Computed values

Q: What does RPBE ΔSCF on r2SCAN+rVV10 geometries give for a Cl atom (bonded to Ta, and to 2 Ru of the surface) of intact adsorbed TaCl5 on Ru(0001)-(2×2) with 0.25 ML of O in hcp sites (coverage 0.99 per nm²) (remark: not checked against measurements)?
A: The chemical shift ΔE_b of the Cl 2p3/2 photoelectron line against TaCl5 vapour (Cl on Ta, 2.27 Å from its non-hydrogen neighbour) once the substrate's work function before adsorption is added is -2.22 eV.

Q: What does PBEsol ΔSCF on r2SCAN+rVV10 geometries give for a Cl atom (bonded to Ta; Cl-Ta 2.26 Å; one of 2 alike) of intact adsorbed TaCl5 on amorphous Al2O3 bearing 7.2 fluorine atoms per square nanometer (coverage 0.90 per nm²) (remark: not checked against measurements; one small patch, and a learned potential made the glass; the surface is metastable, as it has a lower form; a bond of the surface opens)?
A: The Cl 2p3/2 core-level binding energy shift ΔE_B referenced to Cl in the 2.27 Å Cl–Ta bond of the free TaCl5 molecule is -0.66 eV.

Task: estimate the PBEsol ΔSCF on r2SCAN+rVV10 geometries result for a Cl atom (bonded to 3 Co of the surface; one of 2 alike) of reacted Cl2 (split into 2 × Cl (on Co)) on pristine Co(0001) (coverage 1.19 per nm²) (remark: not checked against measurements; other products may be lower).
Answer: Cl 2p3/2 XPS BE shift (ref. Cl bonded to Cl in Cl2 gas, adsorbate-free surface WF added) -4.08 eV

Task: estimate the PBEsol ΔSCF on r2SCAN+rVV10 geometries result for a Cl atom (in ClH7HfN3Si; bonded to Si; accepting an H bond from N) of the adsorbed product of the step Hf-N-H* + SiH2Cl2 → Hf-N-SiH2Cl* + HCl (earlier: HfCl4 binds at N-H and loses Cl as HCl, then NH3 replaces the grafted group's Cl with NH2, releasing HCl (three times)) on β-Si3N4 (0001) with surface densities of 6.0 nm⁻² for NH2 and 6.0 nm⁻² for NH (coverage 0.67 per nm²) (remark: not checked against measurements; the product may have lower forms).
Answer: Cl 2p3/2 binding energy minus that of Cl bonded to Si in gaseous SiH2Cl2 -5.39 eV

Q: What does PBEsol ΔSCF on r2SCAN+rVV10 geometries give for a Cl atom (bonded to Ti; accepting 3 H bonds from O; one of 3 alike) of intact adsorbed TiCl4 on non-crystalline HfO2 carrying 6.7 OH per nm² of surface (coverage 0.84 per nm²) (remark: not checked against measurements; one small patch, and a learned potential made the glass; a bond of the surface opens)?
A: The Cl 2p3/2 binding energy minus that of Cl bonded to Ti in gaseous TiCl4 is -3.14 eV.

Task: estimate the PBEsol ΔSCF on r2SCAN+rVV10 geometries result for a Cl atom (in CCl2; bonded to C, and to Cu of the surface; one of 2 alike) of reacted CCl4 (split into CCl2 (on Cu) and 2 × Cl (on Cu)) on pristine Cu(111) (coverage 1.14 per nm²) (remark: not checked against measurements; other products may be lower).
Answer: BE(Cl 2p3/2) + Φ(adsorbate-free surface) − BE(Cl 2p3/2, Cl bonded to C in CCl4 gas) -2.23 eV

Q: What does r2SCAN ΔSCF on r2SCAN+rVV10 geometries give for a Cl atom (in Cl2Hf; bonded to Hf, and to Ti of the surface; one of 2 alike) of the adsorbed product of the step HfCl3* → HfCl2* + Cl* (earlier: HfCl4 dissociates at its bond to Cl) on bare (100) face of TiN (coverage 0.86 per nm²) (remark: not checked against measurements; the product may have lower forms)?
A: The BE(Cl 2p3/2) + Φ(adsorbate-free surface) − BE(Cl 2p3/2, Cl bonded to Hf in HfCl4 gas) is -3.78 eV, the Cl 2p3/2 XPS shift due to initial-state effects, relative to Hf-bound Cl in HfCl4 vapor, after adding the work function of the surface without adsorbate is -1.58 eV and the electronic relaxation part of the work-function-corrected chlorine 2p3/2 XPS shift vs. Cl attached to Hf in HfCl4 vapour (Φ of the adsorbate-free surface added) is -2.20 eV.

Q: What does r2SCAN ΔSCF on r2SCAN+rVV10 geometries give for a Cl atom (in Cl2Si; bonded to Si, and to Ir of the surface) of reacted Si2Cl6 (split into Cl2Si (on Ir), Cl3Si (on Ir) and Cl (on Ir)) on pristine Ir(111) (coverage 0.98 per nm²) (remark: not checked against measurements; other products may be lower)?
A: The BE(Cl 2p3/2) + Φ(adsorbate-free surface) − BE(Cl 2p3/2, Cl bonded to Si in Si2Cl6 gas) is -2.15 eV, the Cl 2p3/2 XPS shift due to initial-state effects, relative to Si-bound Cl in Si2Cl6 vapor, after adding the work function of the surface without adsorbate is 0.68 eV and the electronic relaxation part of the work-function-corrected chlorine 2p3/2 XPS shift vs. Cl attached to Si in Si2Cl6 vapour (Φ of the adsorbate-free surface added) is -2.83 eV.

Task: estimate the HSE06 ΔSCF on r2SCAN+rVV10 geometries result for a Cl atom (in ClMoO2; bonded to Mo) of the adsorbed product of the step O-SiMe3* + MoO2Cl2 → O-MoO2Cl* + SiMe3Cl (earlier: SiMe3(NMe2) binds at O-H and loses NMe2 as HNMe2) on α-cristobalite SiO2(101) with 4.9 single silanols per nm² (coverage 0.61 per nm²) (remark: not checked against measurements; the product may have lower forms).
Answer: Cl 2p3/2 binding energy minus that of Cl bonded to Mo in gaseous MoO2Cl2 -1.03 eV

Task: estimate the r2SCAN ΔSCF on r2SCAN+rVV10 geometries result for a Cl atom (bonded to Zr, and to Zn of the surface) of intact adsorbed ZrCl4 on bare amorphous InGaZnO4 (coverage 0.86 per nm²) (remark: not checked against measurements; one small patch, and a learned potential made the glass).
Answer: Cl 2p3/2 binding energy minus that of Cl bonded to Zr in gaseous ZrCl4 -1.03 eV, Cl 2p3/2 CLS in the initial-state approximation, relative to Cl bonded to Zr in isolated ZrCl4 molecules 0.14 eV and final-state contribution to the Cl 2p3/2 core-level shift relative to Cl bonded to Zr in gas-phase ZrCl4 -1.17 eV

Task: estimate the r2SCAN ΔSCF on r2SCAN+rVV10 geometries result for a Cl atom (bonded to Al and 2 Ni of the surface) of reacted SnCl4 (split into Cl3Sn (on Al and Ni) and Cl (on Al and Ni)) on bare (110) face of NiAl (coverage 1.08 per nm²) (remark: not checked against measurements; other products may be lower).
Answer: BE(Cl 2p3/2) + Φ(adsorbate-free surface) − BE(Cl 2p3/2, Cl bonded to Sn in SnCl4 gas) -2.58 eV, Cl 2p3/2 XPS shift due to initial-state effects, relative to Sn-bound Cl in SnCl4 vapor, after adding the work function of the surface without adsorbate 0.25 eV and electronic relaxation part of the work-function-corrected chlorine 2p3/2 XPS shift vs. Cl attached to Sn in SnCl4 vapour (Φ of the adsorbate-free surface added) -2.83 eV

Task: estimate the PBEsol ΔSCF on r2SCAN+rVV10 geometries result for a Cl atom (bonded to Al, and to Si of the surface) of intact adsorbed AlMe2Cl on bare NiSi (010) substrate (Pnma axes, b < a, c) (coverage 0.89 per nm²) (remark: not checked against measurements; the thin slab distorts; the surface is metastable, as it has a lower form; at best metastable, as a reacted form is lower).
Answer: core-level Cl 2p3/2 binding-energy shift (relative to Cl bonded to Al in gaseous AlMe2Cl, after adding the adsorbate-free surface's work function) -1.23 eV

Task: estimate the r2SCAN ΔSCF on r2SCAN+rVV10 geometries result for a Cl atom (in Cl4Mo; bonded to Mo, and to Al of the surface) of reacted MoCl5 (split into Cl4Mo (on Al and Ru) and Cl (on Al and Ru)) on bare (110) face of RuAl (coverage 1.00 per nm²) (remark: not checked against measurements; other products may be lower).
Answer: BE(Cl 2p3/2) + Φ(adsorbate-free surface) − BE(Cl 2p3/2, Cl bonded to H in HCl gas) -4.02 eV, Cl 2p3/2 XPS shift due to initial-state effects, relative to H-bound Cl in HCl vapor, after adding the work function of the surface without adsorbate 0.21 eV and electronic relaxation part of the work-function-corrected chlorine 2p3/2 XPS shift vs. Cl attached to H in HCl vapour (Φ of the adsorbate-free surface added) -4.23 eV

Task: estimate the HSE06 ΔSCF on r2SCAN+rVV10 geometries result for a Cl atom (bonded to Hf; one of 4 alike) of intact adsorbed HfCl4 on H-terminated Si(100)-(2×1) (one H per dimer atom) (coverage 0.85 per nm²) (remark: not checked against measurements).
Answer: Cl 2p3/2 binding energy minus that of Cl bonded to Hf in gaseous HfCl4 -1.76 eV

Q: What does HSE06 ΔSCF on r2SCAN+rVV10 geometries give for a Cl atom (bonded to Al of the surface) of reacted AlCl3 (split into AlCl2 (on Al and F) and Cl (on Al)) on AlN(0001), with three F for every four top Al atoms (coverage 1.00 per nm²) (remark: not checked against measurements; the slab has an unscreened polarization field; other products may be lower)?
A: The Cl 2p3/2 binding energy minus that of Cl bonded to Al in gaseous AlCl3 is -1.87 eV.

Q: What does RPBE ΔSCF on r2SCAN+rVV10 geometries give for a Cl atom (bonded to Mo, and to Mo of the surface; one of 2 alike) of intact adsorbed MoCl5 on pristine Mo(110) (coverage 0.89 per nm²) (remark: not checked against measurements; may be in another magnetic state; at best metastable, as a reacted form is lower)?
A: The BE(Cl 2p3/2) + Φ(adsorbate-free surface) − BE(Cl 2p3/2, Cl bonded to H in HCl gas) is -4.28 eV.

Q: What does RPBE ΔSCF on r2SCAN+rVV10 geometries give for a Cl atom (bonded to Ti of the surface) of reacted TaCl5 (split into Cl4Ta (on Si and Ti) and Cl (on Ti)) on bare, unpassivated (001) surface of the C54 polymorph of TiSi2 (coverage 0.64 per nm²) (remark: not checked against measurements; the thin slab distorts; the surface is metastable, as it has a lower form; other products may be lower)?
A: The Cl 2p3/2 binding energy shift relative to the average over inequivalent Cl atoms bonded to Ta in gas-phase TaCl5, with the adsorbate-free surface's work function added is -4.11 eV.

Task: estimate the r2SCAN ΔSCF on r2SCAN+rVV10 geometries result for a Cl atom (bonded to 3 Pt of the surface) of reacted SiMe3Cl (split into C3H9Si (on Pt) and Cl (on Pt)) on bare Pt(111) (coverage 0.94 per nm²) (remark: not checked against measurements; other products may be lower).
Answer: core-level Cl 2p3/2 binding-energy shift (relative to Cl bonded to Si in gaseous SiMe3Cl, after adding the adsorbate-free surface's work function) -1.11 eV, initial-state part of the Cl 2p3/2 shift (relative to Cl bonded to Si in gaseous SiMe3Cl, after adding the adsorbate-free surface's work function) 2.64 eV and final-state (screening) part of the Cl 2p3/2 shift (relative to Cl bonded to Si in gaseous SiMe3Cl, after adding the adsorbate-free surface's work function) -3.75 eV

Q: What does RPBE ΔSCF on r2SCAN+rVV10 geometries give for a Cl atom (in Cl3MoO; bonded to Mo, and to 3 W of the surface) of the adsorbed product of the step MoOCl4 → MoOCl3* + Cl* on bare W(110) (coverage 0.88 per nm²) (remark: not checked against measurements; not fully relaxed in its magnetic state; the product may have lower forms)?
A: The BE(Cl 2p3/2) + Φ(adsorbate-free surface) − BE(Cl 2p3/2, Cl bonded to Mo in MoOCl4 gas) is -1.35 eV.

Q: What does r2SCAN ΔSCF on r2SCAN+rVV10 geometries give for a Cl atom (in Cl3Hf; bonded to Hf, and to La of the surface) of the adsorbed product of the step HfCl4 → HfCl3* + Cl* on adsorbate-free hexagonal La2O3(0001) (coverage 0.83 per nm²) (remark: not checked against measurements; the product may have lower forms; a little less sure, as it converged slowly)?
A: The Cl 2p3/2 binding energy minus that of Cl bonded to Hf in gaseous HfCl4 is -2.74 eV and the final-state contribution to the Cl 2p3/2 core-level shift relative to Cl bonded to Hf in gas-phase HfCl4 is -1.17 eV.

Q: What does r2SCAN ΔSCF on r2SCAN+rVV10 geometries give for a Cl atom (in Cl3Hf; bonded to Hf) of the adsorbed product of the step HfCl4 → HfCl3* + Cl* on bare (110) surface of rutile SnO2 (coverage 0.78 per nm²) (remark: not checked against measurements; the product may have lower forms)?
A: The Cl 2p3/2 binding energy minus that of Cl bonded to Hf in gaseous HfCl4 is -0.96 eV, the Cl 2p3/2 CLS in the initial-state approximation, relative to Cl bonded to Hf in isolated HfCl4 molecules is 0.11 eV and the final-state contribution to the Cl 2p3/2 core-level shift relative to Cl bonded to Hf in gas-phase HfCl4 is -1.07 eV.

Task: estimate the r2SCAN ΔSCF on r2SCAN+rVV10 geometries result for a Cl atom (in ClSi; bonded to Si) of reacted SiCl2 (split into ClSi (on Rh) and Cl (on Rh)) on pristine Rh(111) (coverage 1.01 per nm²) (remark: not checked against measurements; other products may be lower).
Answer: BE(Cl 2p3/2) + Φ(adsorbate-free surface) − BE(Cl 2p3/2, Cl bonded to Si in SiCl2 gas) -2.01 eV, Cl 2p3/2 XPS shift due to initial-state effects, relative to Si-bound Cl in SiCl2 vapor, after adding the work function of the surface without adsorbate 0.31 eV and electronic relaxation part of the work-function-corrected chlorine 2p3/2 XPS shift vs. Cl attached to Si in SiCl2 vapour (Φ of the adsorbate-free surface added) -2.32 eV